Crystal, Symmetry, Method, E_f [eV atom⁻¹]
V3Zn, Cmmm, SevenNet-l3i5 (machine-learned potential), -0.01